DFT results

We ran MACE-MPA-0 (machine-learned potential) on BeSnGe2P4 (space group I-4) and found that its VRH shear modulus G is 9.23 GPa, its E_VRH is 26.16 GPa, its C11 is 68.44 GPa, its C12 is 36.97 GPa, its C13 is 47.40 GPa and its C33 is 72.77 GPa.
We ran optB88-vdW on InLu2Zr (space group P4/mmm, tetragonal) and found that its enthalpy of formation is -0.22 eV per atom.
When N2ScV2 (space group Immm, orthorhombic) is calculated with MACE-MPA-0 (machine-learned potential) (remark: without LO-TO splitting), the highest Γ-point phonon frequency is 472 1/cm.
We ran r²SCAN+D3(BJ) on InLuOS (space group Cmme, orthorhombic) and found that its cell volume per atom is 18.9 Å³ per atom.
When AlPd2 (space group I4/mmm, tetragonal) is calculated with HSE06, the DOS within ~0.2 eV of EF is 0.242 states/eV per atom.
We ran MACE-MPA-0 (machine-learned potential) on FeHfInIr (space group F-43m, cubic) and found that its cell volume per atom is 16.5 Å³ per atom.
When In3Sb2Se6Y (space group Cm, monoclinic) is calculated with HSE06, the lowest Γ-point phonon frequency excluding acoustic modes (imaginary reported as negative) is 32.67 1/cm.
When BaH3ISr (space group C2/m, monoclinic) is calculated with GLLB-SC (remark: doubtful), the me* is 0.48 m_0.
When Cd4S3Te (space group Cm, monoclinic) (-1.5% uniaxial strain along [100]) is calculated with LDA, the cell volume per atom is 26.4 Å³ per atom.
We ran r²SCAN on Se3Sr (space group Pc, monoclinic) and found that its cell volume per atom is 29.1 Å³ per atom.
We ran HSE06 on C4TaTi2W (space group P3m1, trigonal) and found that its DOS within ~0.2 eV of EF is 0.266 states/eV per atom.
When In2BP3 (space group I-4m2) (-1.5% biaxial strain in the (001) plane) is calculated with LDA, the E_strain is 3.877 meV per atom and the direction-averaged in-plane stress σip (positive for tension) is -2.079 GPa.
We ran HSE06 on CrNa2S4Ti (space group P2/m, monoclinic) (on the lattice of Na2TiCrSe4) and found that its net spin moment is 0.50 μB/atom.
We ran PET-MAD-S 1.6 (machine-learned potential) on AgHg2InTe4 (space group I-42m, tetragonal) and found that its B0 is 40 GPa.
We ran HSE06 on Mg2Cd3SSe4 (space group R3m) and found that its calculated Eg (direct) is 2.031 eV.
When Cs2KIrO6 (space group Fm-3m) is calculated with LDA, the calculated E_gap is 0.56 eV.